Simulation summary

When an interstitial O2 molecule in amorphous InGaZnO4 of low density (5.53 g/cm³) (at a site beside a void where it rests at charge 0 as a triplet O2 molecule, with O bonded to no metal, and O bonded to no metal) is calculated with r2SCAN (remark: a learned potential made the glass; not checked against measurements, and a related check on crystals missed; one site in one model; includes a lasting rearrangement of the glass), the effective two-electron correlation energy (U_eff) is 0.62 eV.